{"compound": "monoclinic AuCoS2", "space_group": "C2/c", "method": "MACE-MPA-0 (machine-learned potential)", "mean atomic volume [A^3/atom]": 17.0}